First-principles data

At the DFT (PBEsol) level, Y₅ZrSb₆ in C2/m shows a density of states within about 0.4 eV of the Fermi energy of 0.287 states/eV per atom.
At the BEEF-vdW level, TiNb₂Mo₅ in I4/mmm shows a density of states within about 0.4 eV of the Fermi energy of 0.802 states/eV per atom.
At the DFT (r2SCAN) level, NbWMn₄ in P-3m1 shows a density of states within about 0.4 eV of the Fermi energy of 1.299 states/eV per atom.
At the DFT (PBEsol) level, a neutral Pt-on-Rh antisite in Ca6RhPt in P-31c (32-atom cell) shows a density of states within about 0.4 eV of the Fermi energy of 0.564 states/eV per atom.
At the DFT-LDA level, Hᵢ× in Hf₆PtAl₂ in P-62m (periodic cell with 27 atoms) shows a density of states within about 0.4 eV of the Fermi energy of 0.806 states/eV per atom.
At the DFT (PBEsol) level, CrPd₃Cu₃ in P6₃/m (remark: not the ground state) shows a density of states within about 0.4 eV of the Fermi energy of 0.828 states/eV per atom, a spin polarisation in the vicinity of the Fermi level of 48.07 %, an arithmetic mean of the Voigt and Reuss shear moduli of 54.99 GPa, a polycrystalline Young's modulus (Hill) of 149.1 GPa, an elastic stiffness c11 of 267.4 GPa and an elastic stiffness c12 of 150.5 GPa.
According to SCAN+rVV10, PtPdNi3 in C2/m has a density of states within about 0.4 eV of the Fermi energy of 0.814 states/eV per atom, a spin polarisation in the vicinity of the Fermi level of -55.48 % and a maximum local spin moment of 0.947 μ_B.
At the OFR2 level, InBiO2 in R-3m shows a density of states within about 0.4 eV of the Fermi energy of 0.137 states/eV per atom.
According to DFT (r2SCAN), Zn substituting for Mn (next to 6 Fe and 6 Mn) in Mn2Fe5Co in P3m1 (25% Zn) has a density of states within about 0.4 eV of the Fermi energy of 0.867 states/eV per atom, a spin polarisation in the vicinity of the Fermi level of -65.13 %, a total spin moment per cell of 42.3 μ_B and a maximum local spin moment of 3.627 μ_B.
At the hybrid DFT (HSE06) level, a neutral B interstitial in ScPtGa in P-6m2 (36-atom cell) (remark: doubtful: the cells may differ in a second way, such as a distortion that only some of them made, so their differences needn't come from the stated change) shows a density of states within about 0.4 eV of the Fermi energy of 0.355 states/eV per atom.
At the r²SCAN+SOC level, Au_{Zn}× in Y₄Au₃Zn in P4/mmm (periodic cell with 32 atoms) shows a density of states within about 0.4 eV of the Fermi energy of 0.589 states/eV per atom.
At the hybrid DFT (HSE06) level, Oᵢ× in Ba₄Ni in Fdd2 (periodic cell with 30 atoms) shows a density of states within about 0.4 eV of the Fermi energy of 0.759 states/eV per atom.